First-principles data

compound	space group	theory	result
Ba₅(PO₄)₃Cl	P6₃/m, no. 176	r2SCAN shifted to the HSE06 gap	onset of direct absorption at 1 per μm 7.23 eV; computed onset above band gap 0.38 eV; onset of direct absorption at 10 per μm 7.49 eV; direct absorption at 589 nm 0.00 per μm; efficiency of an ideal solar cell 0.5 μm thick by direct absorption 0.0 %
La2Pt4InAl3	P-4m2	DFT-r2SCAN	electrons per atom (filled shells, La 5d) 2.0; band centre from the Fermi level (filled shells, La 5d) -2.67 eV; electrons per atom (filled shells, La 4f) 0.2; band centre from the Fermi level (filled shells, La 4f) -2.11 eV; electrons per atom (filled shells, Pt 5d) 9.0; band centre from the Fermi level (filled shells, Pt 5d) -3.64 eV
Y2CoZn2	C2/m	DFT-r2SCAN	electrons per atom (filled shells, Y 4d) 2.4; band centre from the Fermi level (filled shells, Y 4d) -1.76 eV; electrons per atom (filled shells, Co 3d) 7.9; band centre from the Fermi level (filled shells, Co 3d) -1.89 eV; electrons per atom (filled shells, Zn 3d) 9.9; band centre from the Fermi level (filled shells, Zn 3d) -7.26 eV
CsTi₃Si₂O(PO₄)₆	C2/c, no. 15	r2SCAN+U	elastic constant (C44) 29.9 GPa; elastic constant (C55) 18.2 GPa; elastic constant (C66) 51.0 GPa; elastic constant (C15) -0.5 GPa; elastic constant (C25) 3.8 GPa; elastic constant (C35) 7.4 GPa